Computed values

## Ca₃SeTe₂ [P-3m1, trigonal]
DFT-HSE06 results
electron band mass: 0.35 mₑ